{"formula": "YIrAl4Si2", "sg": "P4/mmm", "xc": "DFT (r2SCAN)", "width of the energy range where the principal components of Re ε differ in sign [eV]": 0.00, "average interband contribution to Im(ε) in the 800–2500 nm range": 34}
{"formula": "La2ScAl2", "sg": "P4/mbm", "xc": "DFT (r2SCAN)", "width of the energy range where the principal components of Re ε differ in sign [eV]": 0.00, "average interband contribution to Im(ε) in the 800–2500 nm range": 41}
{"formula": "BaRhZnGa", "sg": "R3m", "xc": "DFT (r2SCAN)", "width of the energy range where the principal components of Re ε differ in sign [eV]": 0.00, "average interband contribution to Im(ε) in the 800–2500 nm range": 29}
{"formula": "SrRh4Sb2", "sg": "P42/mnm", "xc": "DFT (r2SCAN)", "width of the energy range where the principal components of Re ε differ in sign [eV]": 0.00, "average interband contribution to Im(ε) in the 800–2500 nm range": 34}
{"formula": "La2Rh3In", "sg": "R-3m", "xc": "DFT (r2SCAN)", "width of the energy range where the principal components of Re ε differ in sign [eV]": 0.00, "average interband contribution to Im(ε) in the 800–2500 nm range": 35}
{"formula": "Pd2Pt2Sn", "sg": "C2/m", "xc": "DFT (r2SCAN)", "width of the energy range where the principal components of Re ε differ in sign [eV]": 0.00, "average interband contribution to Im(ε) in the 800–2500 nm range": 34}
{"formula": "Ag3In2Sn", "sg": "Cmcm", "xc": "DFT (r2SCAN)", "width of the energy range where the principal components of Re ε differ in sign [eV]": 0.00, "average interband contribution to Im(ε) in the 800–2500 nm range": 44}
{"formula": "Ti4NiSi", "sg": "P4/mcc", "xc": "DFT (r2SCAN)", "width of the energy range where the principal components of Re ε differ in sign [eV]": 0.00, "average interband contribution to Im(ε) in the 800–2500 nm range": 43}
{"formula": "Ir3PtGa4", "sg": "P4/mmm", "xc": "DFT (r2SCAN)", "width of the energy range where the principal components of Re ε differ in sign [eV]": 0.00, "average interband contribution to Im(ε) in the 800–2500 nm range": 27}
{"formula": "Ca2Ag4ZnAl3", "sg": "P-4m2", "xc": "DFT (r2SCAN)", "width of the energy range where the principal components of Re ε differ in sign [eV]": 0.00, "average interband contribution to Im(ε) in the 800–2500 nm range": 32}
{"formula": "Mg6AgIn2", "sg": "C2/m", "xc": "DFT (r2SCAN)", "width of the energy range where the principal components of Re ε differ in sign [eV]": 0.00, "average interband contribution to Im(ε) in the 800–2500 nm range": 57}
{"formula": "Ag3Zn7", "sg": "C2/m", "xc": "DFT (r2SCAN)", "width of the energy range where the principal components of Re ε differ in sign [eV]": 0.00, "average interband contribution to Im(ε) in the 800–2500 nm range": 25}
{"formula": "Na6PdAu2", "sg": "R-3m", "xc": "DFT (r2SCAN)", "width of the energy range where the principal components of Re ε differ in sign [eV]": 0.00, "average interband contribution to Im(ε) in the 800–2500 nm range": 19}
{"formula": "Ba3MgGa", "sg": "Cmcm", "xc": "r2SCAN+rVV10", "width of the energy range where the principal components of Re ε differ in sign [eV]": 0.00, "average interband contribution to Im(ε) in the 800–2500 nm range": 31}
{"formula": "Ta2IrAu", "sg": "P4/mmm", "xc": "DFT (r2SCAN)", "width of the energy range where the principal components of Re ε differ in sign [eV]": 0.00, "average interband contribution to Im(ε) in the 800–2500 nm range": 32}
{"formula": "ordered ScAs0.5P0.5", "sg": "P4/mmm", "xc": "DFT (r2SCAN)", "width of the energy range where the principal components of Re ε differ in sign [eV]": 0.00, "average interband contribution to Im(ε) in the 800–2500 nm range": 7.8}
{"formula": "Sr2Pt3GeSi4", "sg": "P-4m2", "xc": "DFT (r2SCAN)", "width of the energy range where the principal components of Re ε differ in sign [eV]": 0.00, "average interband contribution to Im(ε) in the 800–2500 nm range": 36}
{"formula": "Ba2PdAu", "sg": "P4/mmm", "xc": "DFT (r2SCAN)", "width of the energy range where the principal components of Re ε differ in sign [eV]": 0.00, "average interband contribution to Im(ε) in the 800–2500 nm range": 9.2}
{"formula": "Mg3Au4Al7", "sg": "C2/m", "xc": "DFT (r2SCAN)", "width of the energy range where the principal components of Re ε differ in sign [eV]": 0.00, "average interband contribution to Im(ε) in the 800–2500 nm range": 57}
{"formula": "Zr2AuGa", "sg": "P4/mmm", "xc": "DFT (r2SCAN)", "width of the energy range where the principal components of Re ε differ in sign [eV]": 0.00, "average interband contribution to Im(ε) in the 800–2500 nm range": 30}
{"formula": "TaVAl2", "sg": "P4/mmm", "xc": "DFT (r2SCAN)", "width of the energy range where the principal components of Re ε differ in sign [eV]": 0.00, "average interband contribution to Im(ε) in the 800–2500 nm range": 51}
{"formula": "Ni2Cu3Zn4", "sg": "C2/m", "xc": "DFT (r2SCAN)", "width of the energy range where the principal components of Re ε differ in sign [eV]": 0.00, "average interband contribution to Im(ε) in the 800–2500 nm range": 29}
{"formula": "MgZnGa3", "sg": "P21/m", "xc": "DFT (r2SCAN)", "width of the energy range where the principal components of Re ε differ in sign [eV]": 0.00, "average interband contribution to Im(ε) in the 800–2500 nm range": 89}
{"formula": "Mg2Ag6Zn3", "sg": "C2/m", "xc": "DFT (r2SCAN)", "width of the energy range where the principal components of Re ε differ in sign [eV]": 0.00, "average interband contribution to Im(ε) in the 800–2500 nm range": 34}
{"formula": "HfPd2Zn2", "sg": "C2/c", "xc": "DFT (r2SCAN)", "width of the energy range where the principal components of Re ε differ in sign [eV]": 0.00, "average interband contribution to Im(ε) in the 800–2500 nm range": 38}
{"formula": "KFeTc2O8", "sg": "C2/m", "xc": "r2SCAN+U", "width of the energy range where the principal components of Re ε differ in sign [eV]": 0.11, "average interband contribution to Im(ε) in the 800–2500 nm range": 3.0}
{"formula": "Ni8SbAs2", "sg": "C2/m", "xc": "DFT (r2SCAN)", "width of the energy range where the principal components of Re ε differ in sign [eV]": 0.00, "average interband contribution to Im(ε) in the 800–2500 nm range": 39}
{"formula": "Mg3RhSn2", "sg": "Immm", "xc": "DFT (r2SCAN)", "width of the energy range where the principal components of Re ε differ in sign [eV]": 0.00, "average interband contribution to Im(ε) in the 800–2500 nm range": 26}
{"formula": "La8Al2Si", "sg": "C2/m", "xc": "DFT (r2SCAN)", "width of the energy range where the principal components of Re ε differ in sign [eV]": 0.00, "average interband contribution to Im(ε) in the 800–2500 nm range": 47}
{"formula": "La2Cu7Zn3", "sg": "P2/m", "xc": "DFT (r2SCAN)", "width of the energy range where the principal components of Re ε differ in sign [eV]": 0.00, "average interband contribution to Im(ε) in the 800–2500 nm range": 47}
{"formula": "CaCu2Al2", "sg": "P4/nmm", "xc": "DFT (r2SCAN)", "width of the energy range where the principal components of Re ε differ in sign [eV]": 0.00, "average interband contribution to Im(ε) in the 800–2500 nm range": 34}
{"formula": "La2NiIrGa", "sg": "P4/nmm", "xc": "DFT (r2SCAN)", "width of the energy range where the principal components of Re ε differ in sign [eV]": 0.00, "average interband contribution to Im(ε) in the 800–2500 nm range": 27}